Simulation summary

With r2SCAN+rVV10, we obtain for the reaction SiH2(NEt2)2 → SiH2(NEt2)* + NEt2* (dissociative adsorption) on SiO2(0001) (α-quartz, bare, siloxane termination) (1.44 nm² cell) (remark: the saddle may be that of another motion; charges from the smooth valence density) an AIM charge of the reacting O atom in the transition structure of -1.63 e and an AIM charge of the reacting N atom in the transition structure of -1.52 e.